GaAs (space group F-43m) doped with 8.1×10²⁰ cm⁻³ C occupying 3.7% of the As sublattice (neutral dopants arranged periodically, fixed undoped r2SCAN cell, without spin-orbit interaction) was studied in DFT (r2SCAN) (remark: not checked against measurements), where its hole–dopant scattering potential (rms matrix element × cell volume) for states 0.64 Å⁻¹ apart and 0.34 eV from the band edge equals 12 eV Å³.
Within r2SCAN on r2SCAN+rVV10 geometries, arsenic-doped 2H-MoSe2 (P63/mmc) at a doping level of 3.2×10²⁰ atoms/cm³ (1% Se-site substitution) (neutral dopants periodically arranged in the layered bulk, cell fixed to the undoped r2SCAN+rVV10 one, spin-orbit interaction omitted) (remark: not checked against measurements) is found to have a hole–dopant scattering potential (rms matrix element × cell volume) for states 0.44 Å⁻¹ apart and 0.25 eV from the band edge of 130 eV Å³.
Ga-doped Ge (Fd-3m, 8.1×10²⁰ cm⁻³, 1.85 at.% substitutional Ga) (periodic arrangement of neutral dopant atoms, undoped bulk r2SCAN cell dimensions, without spin-orbit coupling, E_CBM evaluated at L) was studied in DFT (r2SCAN) (remark: not checked against measurements), where its hole–dopant scattering potential (rms matrix element × cell volume) for states 0.64 Å⁻¹ apart and 0.47 eV from the band edge equals 23 eV Å³.
Within LAK on r2SCAN geometries, Ga-doped Ge (Fd-3m, 3.4×10²⁰ cm⁻³, 0.781 at.% substitutional Ga) (periodic arrangement of neutral dopant atoms, undoped bulk r2SCAN cell dimensions, without spin-orbit coupling, E_CBM evaluated at L) (remark: not checked against measurements) is found to have a hole–dopant scattering potential (rms matrix element × cell volume) for states 0.48 Å⁻¹ apart and 0.28 eV from the band edge of 51 eV Å³.